Computed values

* amorphous In-Ga-Zn-O (In:Ga:Zn = 3:1:2), 36 In atoms, quenched, defect-free, sample ID 1: r²SCAN with semicore states (remark: such values missed their lab check, which had only other elements; a learned potential made the glass) mean size of the quadrupole coupling C_Q of ¹¹⁵In (over all) 235 MHz, mean size of the quadrupole coupling C_Q of ¹¹⁵In (over the 19 bonded to 5 O) 247 MHz, mean size of the quadrupole coupling C_Q of ¹¹⁵In (over the 15 bonded to 6 O) 210 MHz
* amorphous In-Ga-Zn-O (In:Ga:Zn = 10:1:1), 60 In atoms, quenched, defect-free, sample ID 1: LAK on r²SCAN geometries (remark: such values missed their lab check, which had only other elements; a learned potential made the glass) mean size of the quadrupole coupling C_Q of ¹¹⁵In (over all) 189 MHz, mean size of the quadrupole coupling C_Q of ¹¹⁵In (over the 30 bonded to 5 O) 197 MHz, mean size of the quadrupole coupling C_Q of ¹¹⁵In (over the 29 bonded to 6 O) 175 MHz
* amorphous InGaZnO4, 24 In atoms, defect-free, quenched sample 7: LAK on r²SCAN geometries (remark: such values missed their lab check, which had only other elements; a learned potential made the glass) mean size of the quadrupole coupling C_Q of ¹¹⁵In (over all) 200 MHz, mean size of the quadrupole coupling C_Q of ¹¹⁵In (over the 12 bonded to 5 O) 181 MHz, mean size of the quadrupole coupling C_Q of ¹¹⁵In (over the 10 bonded to 6 O) 219 MHz
* amorphous In-Ga-Zn-O (In:Ga:Zn = 2:1:2), 28 In atoms, quenched, defect-free, sample ID 2: HSE06 on r²SCAN geometries (remark: such values missed their lab check, which had only other elements; a learned potential made the glass) mean size of the quadrupole coupling C_Q of ¹¹⁵In (over all) 215 MHz, mean size of the quadrupole coupling C_Q of ¹¹⁵In (over the 9 bonded to 5 O) 203 MHz, mean size of the quadrupole coupling C_Q of ¹¹⁵In (over the 17 bonded to 6 O) 212 MHz
* amorphous In-Ga-Zn-O (In:Ga:Zn = 5:1:3), defectless: LAK on r²SCAN geometries (remark: such values missed their lab check, which had only other elements; a learned potential made the glass) mean size of the quadrupole coupling C_Q of ¹¹⁵In (mean over 4 quenched samples) 193 MHz, mean size of the quadrupole coupling C_Q of ¹¹⁵In (lowest of 4 quenched samples) 176 MHz, mean size of the quadrupole coupling C_Q of ¹¹⁵In (highest of 4 quenched samples) 205 MHz, scatter (1σ) of the mean size of the quadrupole coupling C_Q of ¹¹⁵In (over 4 quenched samples) 12 MHz
* amorphous In-Ga-Zn-O (In:Ga:Zn = 1:3:2), 12 In atoms, quenched, defect-free, sample ID 3: r²SCAN with semicore states (remark: such values missed their lab check, which had only other elements; a learned potential made the glass) mean size of the quadrupole coupling C_Q of ¹¹⁵In (over all) 194 MHz, mean size of the quadrupole coupling C_Q of ¹¹⁵In (over the 6 bonded to 5 O) 215 MHz, mean size of the quadrupole coupling C_Q of ¹¹⁵In (over the 6 bonded to 6 O) 173 MHz
* amorphous InZnO_x (In/Zn = 1/1), 36 In atoms, quenched, defect-free, sample ID 3: DFT (r2SCAN) (remark: such values missed their lab check, which had only other elements; a learned potential made the glass) mean size of the quadrupole coupling C_Q of ¹¹⁵In (over all) 196 MHz, mean size of the quadrupole coupling C_Q of ¹¹⁵In (over the 15 bonded to 5 O) 220 MHz, mean size of the quadrupole coupling C_Q of ¹¹⁵In (over the 21 bonded to 6 O) 179 MHz
* amorphous In-Ga-Zn oxide (In:Ga:Zn = 2:1:1), 36 In atoms, defect-free, quenched sample 2: DFT (r2SCAN) (remark: such values missed their lab check, which had only other elements; a learned potential made the glass) mean size of the quadrupole coupling C_Q of ¹¹⁵In (over all) 195 MHz, mean size of the quadrupole coupling C_Q of ¹¹⁵In (over the 16 bonded to 5 O) 205 MHz, mean size of the quadrupole coupling C_Q of ¹¹⁵In (over the 18 bonded to 6 O) 183 MHz
* amorphous InZnO_x (In/Zn = 1/5), 12 In atoms, quenched, defect-free, sample ID 2: DFT (r2SCAN) (remark: such values missed their lab check, which had only other elements; a learned potential made the glass) mean size of the quadrupole coupling C_Q of ¹¹⁵In (over all) 143 MHz, mean size of the quadrupole coupling C_Q of ¹¹⁵In (over the 8 bonded to 5 O) 151 MHz, mean size of the quadrupole coupling C_Q of ¹¹⁵In (over the 4 bonded to 6 O) 127 MHz